Task: estimate the DD-PBE0 on HSE06 geometries result for substitutional gold adjacent to a vanadium interstitial defect in Si (charge +1, spin 1/2, about C2v symmetry, nucleus: Au with 4 Si at 2.40 to 2.46 Å and 1 V at 2.75 Å, part of the defect, 2.75 Å from the atom with the most spin) (remark: transition-metal guests' couplings missed their lab check; the ground state is unsure; may be spin-contaminated; rough, as it's sensitive to the k-mesh; the orbital term is left out, and may be large).
Answer: ¹⁹⁷Au Fermi contact term a_iso 27.6 MHz and ¹⁹⁷Au hyperfine anisotropy parameter (A∥ − a_iso)/2 -11.6 MHz